Computed values

formula, symmetry, theory, formation energy per atom [eV atom⁻¹]
La₅Au, P4/mmm, r2SCAN meta-GGA, -0.3
LaRhGa₂Al₄, P4/mmm, r2SCAN meta-GGA, -0.7